{"compound": "Tl2HgSnS4", "space_group": "I-42m, no. 121", "method": "r2SCAN+rVV10", "bulk modulus K [GPa]": 34}